- ordered Hf₀.₅Ti₀.₅N (Pmmn), (010) surface plane, t_film = 8.7 Å: PET-OMAD-S (machine-learned potential) surface energy per unit area 1.36 J/m²
- C₂SiW (P6₃mc), (112̄0) surface plane, t_film = 6.2 Å: PET-OMat-S (machine-learned potential) surface energy per unit area 1.95 J/m²
- CuNaSe (P4/nmm), (100) surface plane, t_film = 6.0 Å: GGA-PBEsol surface energy per unit area 0.43 J/m²
- K₂SnTe₃ (Cmce), (001) surface plane, t_film = 8.8 Å: GGA-PBE surface energy per unit area 0.15 J/m²